formula & space group & case & theory & remark & result \\
\hline
Mg$_{14}$NbBi & P$\bar{6}$m2 & neutral magnesium vacancy defect (next to 10 Mg and 2 Nb), supercell size: 48 atoms & OFR2 & - & density of states within about 0.4 eV of the Fermi level 0.502 states/eV per atom \\
Zr$_{2}$Si & I4/mmm & - & DFT-PBEsol & - & density of states within about 0.2 eV of the Fermi level 0.553 states/eV per atom \\
FeCo$_{2}$Ga & Fm$\bar{3}$m & indium-for-iron substitution, 1 in every 8 substituted & DFT-r2SCAN & - & substitution energy 1.9 eV \\
HfZrS2Se2 & C2/m & - & HSE03 & - & theoretical band gap 1.2 eV \\
ordered Ta$_{0.75}$Nb$_{0.25}$AsSe & C2 & - & PET-OMat-S (machine-learned potential) & - & bulk modulus 109 GPa \\
Pd$_{5}$PtB$_{4}$ & C2 & - & r2SCAN+rVV10 & doubtful: it includes the strain energy of another functional's geometry & energy of mixing from Pt3B2 and Pd3B2 in the R-3c structure -11.36 meV/atom \\
A15 V3Pt & Pm-3n & Mo substituting for V, 1 in 24 & DFT-HSE06 & - & substitution energy 0.7 eV \\
GeSeTe & I2$_{1}$2$_{1}$2$_{1}$ & - & evGW0@PBEsol & - & median energy of the optical transitions 4.345 eV \\
Sr$_{2}$GeTe$_{4}$ & Ama2 & neutral germanium vacancy defect, supercell size: 28 atoms & DFT-HSE06 & - & mean outward shift of the defect site's first shell of neighbours -0.460 Å; largest shift of a host atom 2.870 Å \\
Rh$_{3}$Pd (100) surface & I4/mmm & 7.6-Å-thick slab & DFT-r2SCAN & - & surface energy 2.4 J/m² \\
PbF$_{3}$ (001) surface & Fm$\bar{3}$m & 18.0-Å-thick slab & DFT-HSE06 & - & electron affinity 5.6 eV \\
ordered GaAs$_{0.6}$Sb$_{0.4}$ & Cm & germanium-for-antimony substitution, 1 in every 6 substituted & DFT-HSE06 & doubtful: it includes the strain energy of another functional's geometry & substitution energy 0.9 eV \\